DFT results

| crystal | space group | theory | remark | energy difference ΔE with respect to the I41/a phase [meV atom⁻¹] |
|---|---|---|---|---|
| CaWO4 (calcium tungstate) | I41/amd | LAK | doubtful: it includes the strain energy of another functional's geometry | 59.75 |